Within r²SCAN, Fe segregated at the Σ3 (112)[1-10] symmetric tilt grain boundary in fcc Cu (most open Cu substitutional site, solute coverage 1/0.63 nm⁻²) (remark: this method missed its lab check) is found to have an energy change on moving the solute from a substitutional site in bulk Cu to the segregation site of -0.04 eV.

Ar segregant at the coincidence interface between Cu(111) and β-Si3N4(0001) (1 solute per 0.50 nm², 9:1 surface unit cell match, twist angle 0°, Si3N4 strain -0.3% and -0.3%) was studied in r²SCAN (remark: not checked against measurements; an idealized interface, with no sites tried inside the Si3N4), where its energy change on moving the solute from a substitutional site in bulk Cu to the most stable segregation site equals -2.28 eV.